Calculated properties

[r²SCAN ΔSCF on r²SCAN+rVV10 geometries] hydroxylated (1̄11) surface of monoclinic HfO₂ with 2.3 terminal and 2.3 bridging OH groups per nm², C atom (in C6H14O3V; bonded to H, O and 2 C; one of 2 alike) of the adsorbed product of the step O-H* + VO(OiPr)3 → O-VO(OiPr)2* + iPrOH, adsorbed at a surface density of 0.76 × 10¹⁴ per cm² (remark: not checked against measurements; the product may have lower forms): core-level C 1s binding-energy shift (relative to C bonded to H, O and 2 C in gaseous VO(OiPr)3) = -0.74 eV, initial-state part of the C 1s shift (relative to C bonded to H, O and 2 C in gaseous VO(OiPr)3) = 0.30 eV, final-state (screening) part of the C 1s shift (relative to C bonded to H, O and 2 C in gaseous VO(OiPr)3) = -1.04 eV
[HSE06 ΔSCF on r²SCAN+rVV10 geometries] (101) surface of α-cristobalite SiO₂ with a single-silanol density of 4.9 nm⁻², C atom (in C6H18N3Zr; bonded to 2 H, N and C; one of 2 alike) of the adsorbed product of the step O-Zr(NEtMe)3* + NH3 → O-Zr(NH2)(NEtMe)2* + HNEtMe (earlier: Zr(NEtMe)4 binds at O-H and loses NEtMe as HNEtMe), adsorbed at a surface density of 0.61 × 10¹⁴ per cm² (remark: not checked against measurements; the product may have lower forms): C 1s core-level shift (CLS) vs. gas-phase TEMAZ C bonded to 2 H, N and C = -0.09 eV